Computed values

r²SCAN gives C (Fd-3m) (+2.25% shear strain between [001] and [110]) a mean distance to the nearest neighbour of 1.527 Å, a shortest distance from C to its first shell of neighbours of 1.527 Å and a longest distance from C to its first shell of neighbours of 1.557 Å. r²SCAN gives tetragonal CaMg3 (I4/mmm) (on the lattice of Mg3Y) a mean distance to the nearest neighbour of 3.166 Å and a mean distance from the Ca site to its 14 nearest neighbours of 3.405 Å.